Computed values

bare W(110), ordered monolayer of the thiol C7H8S (R-SH → RS* + ½ H2, R = benzyl), 3.54 molecules per nm², 1 per cell by rev-vdW-DF2 -> mean number of bonds to the surface 3 per molecule, mean bond length from the molecule's S to the surface's W 2.46 Å